DFT results

formula; method; remark; energy of the substitutional Th above the most stable state of Th there [eV]; energy of the pair of substitutional Th and a vacancy on Ir sites above the most stable state of Th there [eV]
migration of Th atoms through the bulk iridium lattice; r²SCAN+rVV10; the same calculation in r2SCAN missed its lab check; 0.00; 0.62